DFT results

Ca4Ag3AuPb8 (space group No. 121) was studied in HSE06 hybrid DFT (remark: doubtful: it includes the strain energy of another functional's geometry), where its ΔHf equals -0.3 eV atom⁻¹.